First-principles data

According to r²SCAN, K4CdAs2 (space group R-3m) has a mass density of 2.58 g/cc, an energy above the convex hull of competing phases of -49 meV atom⁻¹ and a cohesion energy of 2.01 eV per atom. At the r²SCAN level, LuPt2B (space group P6222) shows a mass density of 15.17 g/cc, an energy above the convex hull of competing phases of -77 meV atom⁻¹, a cohesion energy of 6.55 eV per atom and a DOS at E$_F$ of 0.19 per eV per atom. At the r²SCAN level, tetragonal HgAu$_2$Th$_2$ (space group P4/mbm) shows a mass density of 13.81 g/cc, an energy above the convex hull of competing phases of -17 meV atom⁻¹, a cohesion energy of 4.46 eV per atom and a DOS at E$_F$ of 0.68 per eV per atom. At the r²SCAN level, GdBiSe3 (space group Pnma) shows a mass density of 7.35 g/cc, an energy above the convex hull of competing phases of 53 meV atom⁻¹ and a cohesion energy of 4.01 eV per atom. At the r²SCAN+U level, rhombohedral MgNi$_7$Sn$_8$B$_{16}$O$_{48}$ (space group R$\bar{3}$) shows a mass density of 5.09 g/cc and an energy above the convex hull of competing phases of 0 meV atom⁻¹. According to r²SCAN, tetragonal Al$_8$PdCd$_{15}$Ag$_8$O$_{32}$ (space group I$\bar{4}$) (no spin) has a mass density of 6.34 g/cc and a cohesion energy of 4.12 eV per atom. According to r²SCAN, orthorhombic Ba$_2$GeSe (space group Cmcm) has a mass density of 4.96 g/cc, an energy above the convex hull of competing phases of 36 meV atom⁻¹, a cohesion energy of 4.14 eV per atom and a DOS at E$_F$ of 0.21 per eV per atom. According to r²SCAN, trigonal Al$_2$ZnRh$_3$ (space group P$\bar{3}$m1) has a mass density of 8.98 g/cc, an energy above the convex hull of competing phases of -2 meV atom⁻¹, a cohesion energy of 5.14 eV per atom and a DOS at E$_F$ of 0.20 per eV per atom. According to r²SCAN+rVV10, orthorhombic CuBa$_4$ (space group Cmce) has a mass density of 3.79 g/cc, an energy above the convex hull of competing phases of 35 meV atom⁻¹, a cohesion energy of 2.58 eV per atom and a DOS at E$_F$ of 0.81 per eV per atom. At the r²SCAN level, triclinic ordered Cs$_{0.5}$Li$_{3.5}$P$_2$O$_7$ (space group P$\bar{1}$) shows a mass density of 2.81 g/cc, an energy above the convex hull of competing phases of 1 meV atom⁻¹ and a cohesion energy of 5.04 eV per atom. At the r²SCAN level, ZnBe31O32 (space group Fmm2) shows a mass density of 3.06 g/cc, an energy above the convex hull of competing phases of 31 meV atom⁻¹ and a cohesion energy of 6.19 eV per atom. According to r²SCAN, cubic Ta$_6$Ca$_4$O$_{19}$ (space group I23) has a mass density of 6.49 g/cc, an energy above the convex hull of competing phases of 117 meV atom⁻¹ and a cohesion energy of 6.98 eV per atom. At the r²SCAN level, orthorhombic HfDy$_3$N$_4$ (space group Cmmm) shows a mass density of 10.99 g/cc, an energy above the convex hull of competing phases of 9 meV atom⁻¹ and a DOS at E$_F$ of 0.14 per eV per atom. At the r²SCAN+U level, MgNiO2 (space group P4/mmm) shows a mass density of 5.20 g/cc and an energy above the convex hull of competing phases of -5 meV atom⁻¹. At the r²SCAN level, monoclinic AlZn$_2$Ba$_3$ (space group C2/c) shows a mass density of 4.45 g/cc, an energy above the convex hull of competing phases of 14 meV atom⁻¹, a cohesion energy of 2.31 eV per atom and a DOS at E$_F$ of 0.69 per eV per atom. At the r²SCAN level, trigonal Nb$_2$Ba$_4$O$_9$ (space group P321) shows a mass density of 5.64 g/cc, an energy above the convex hull of competing phases of -29 meV atom⁻¹ and a cohesion energy of 6.27 eV per atom. At the r²SCAN+rVV10 level, rhombohedral InScTe$_3$ (space group R3m) shows a mass density of 5.44 g/cc, an energy above the convex hull of competing phases of 12 meV atom⁻¹ and a cohesion energy of 3.77 eV per atom. At the r²SCAN level, orthorhombic Ca$_2$BiO$_6$P (space group Cmc2$_1$) shows a mass density of 4.91 g/cc, an energy above the convex hull of competing phases of -14 meV atom⁻¹ and a cohesion energy of 5.38 eV per atom. At the r²SCAN level, orthorhombic Rh$_3$Ni$_3$Zr$_2$ (space group Pmmm) shows a mass density of 9.80 g/cc, an energy above the convex hull of competing phases of -1 meV atom⁻¹, a cohesion energy of 5.81 eV per atom and a DOS at E$_F$ of 0.44 per eV per atom. According to r²SCAN, tetragonal Ga$_8$RhY$_2$ (space group P4/mmm) has a mass density of 6.88 g/cc, an energy above the convex hull of competing phases of 31 meV atom⁻¹, a cohesion energy of 3.90 eV per atom and a DOS at E$_F$ of 0.34 per eV per atom. At the r²SCAN+rVV10 level, trigonal Ge$_3$Te$_2$S (space group P3m1) shows a mass density of 5.65 g/cc, an energy above the convex hull of competing phases of 81 meV atom⁻¹ and a cohesion energy of 3.44 eV per atom. At the r²SCAN+rVV10 level, rhombohedral Pt$_2$Y$_3$ (space group R$\bar{3}$) shows a mass density of 9.07 g/cc, an energy above the convex hull of competing phases of 10 meV atom⁻¹, a cohesion energy of 6.14 eV per atom and a DOS at E$_F$ of 1.00 per eV per atom. According to r²SCAN+rVV10, orthorhombic Ag$_2$BaTe$_2$ (space group Pnma) has a mass density of 6.81 g/cc, an energy above the convex hull of competing phases of -23 meV atom⁻¹ and a cohesion energy of 3.63 eV per atom. According to r²SCAN, monoclinic RuAsSe (space group P2$_1$/c) has a mass density of 7.99 g/cc, an energy above the convex hull of competing phases of 59 meV atom⁻¹ and a cohesion energy of 4.38 eV per atom. As measured, it has a density of 8.11 g/cm³ (arsenopyrite type, 298 K, X-ray density).